{"compound": "rhombohedral Co7Cu", "space_group": "#166", "method": "PBEsol+DMFT", "largest paramagnetic-state d-shell local moment at long times [Bohr magnetons]": 0.810, "largest equal-time local magnetic moment of any d shell [Bohr magnetons]": 1.622}
{"compound": "trigonal Sr3Ti2RuO9", "space_group": "#164", "system": "Ba substitutional on Sr (Ba_{Sr}) (site 2 of 2), 1/6 substitution", "method": "PBEsol+DMFT", "largest paramagnetic-state d-shell local moment at long times [Bohr magnetons]": 1.617, "largest equal-time local magnetic moment of any d shell [Bohr magnetons]": 2.018}